r2SCAN+rVV10 run on K3Tl(TeO3)2 [P3] finished: density ρ = 4.70 g cm⁻³, energy above the convex hull of competing phases = 13 meV/atom, cohesive energy E_c = 3.76 eV/atom
r2SCAN+U run on SrBiFeTiO6 [R3] finished: magnetic moment per atom = 0.00 μ_B/atom
the study of adsorption in HSE06+D4 (starting from r2SCAN's structures) run on Li2Cd3O4 [R-3m], (10-17) facet, slab: large (remark: at this coverage) finished: adsorption energy ΔE_H calculated with HSE06+D4 = -0.37 eV
DFT (r2SCAN) run on Ca6PtAg5 [Cmmm], (010) facet finished: E_vac − E_F = 2.94 eV
DFT (r2SCAN) run on Ce3Cu3Sb4 [I-43d] finished: calculated smallest direct gap = 0.24 eV
the study of adsorption in HSE06+D4 (starting from r2SCAN+rVV10's structures) run on LT-TiPtGe, (100) facet finished: adsorption energy ΔE_O calculated with HSE06+D4 = -1.19 eV, adsorption energy ΔE_S calculated with HSE06+D4 = -1.98 eV, HSE06-D4 adsorption energy of O relative to that of S = 0.789 eV
r2SCAN+rVV10 run on ordered MgTe0.8S0.2 [I-4] finished: K_0 = 42 GPa
DFT (r2SCAN) run on Sc2In2S [R-3m], (0001) facet finished: γ_surf = 0.78 J m⁻²